Calculations on InGaO3 (R3c) (uniaxial strain ∥ [0001]: +4.5%, transverse dimensions constant) with r2SCAN (remark: without LO-TO splitting) yield a highest-frequency Γ mode without LO–TO splitting of 620 cm-1.